At the r²SCAN level, the 193Ir Mössbauer parameters of Sn4PtIrBa2 (space group Amm2, No. 38) shows a quadrupolar splitting for Ir of -1.80 mm/s, an iridium electric field gradient (Vzz) of -10.5 ×10²¹ V/m² and a ηQ(Ir) of 0.84.